First-principles data

| compound | space group | system | functional | remark | result |
|---|---|---|---|---|---|
| rutile O$_{2}$Ti | P4$_{2}$/mnm | F substitutional on O, charge 0, spin 1/2, about Cs symmetry, nucleus: Ti with 6 O at 1.88 to 2.01 Å, 2.84 Å from the atom with the most spin | r2SCAN on HSE06 geometries | not checked against measurements | ⁴⁷Ti quadrupolar coupling constant 24.5 MHz |
| tetragonal O$_{3}$SrTi | I4/mcm | Sr vacancy defect, charge -1, spin 1/2, about C1 symmetry, nucleus: Ti with 6 O at 1.85 to 2.08 Å, 2.08 Å from the atom with the most spin, mean of 2 alike | r2SCAN on HSE06 geometries | this charge is never the stable one; some of the distortion may be the host's own | ⁴⁷Ti quadrupolar coupling constant 8.33 MHz; integrated spin magnetization in the atom's Voronoi volume -0.025 electrons |
| beta-N$_{4}$Si$_{3}$ | - | Ti substitutional on Si neighboring a N vacancy defect, charge 0, spin 1/2, on the N site with 3 Si at a mean 1.73 Å, about Cs symmetry, nucleus: Ti with 4 N at 1.91 to 2.75 Å, part of the defect and with the most spin | DD-PBE0 on HSE06 geometries | not checked against measurements | ⁴⁷Ti quadrupolar coupling constant 24.0 MHz |
| 4H-SiC | P63mc | Ti on Si's site, 4H polytype, charge -1, spin 1/2, on the quasi-cubic site of Si, about C1 symmetry, nucleus: Ti with 4 C at 2.02 to 2.12 Å, part of the defect and with the most spin | DD-PBE0 on HSE06 geometries | not checked against measurements; not fully relaxed; sensitive to the k-mesh | ⁴⁷Ti quadrupolar coupling constant 27.6 MHz |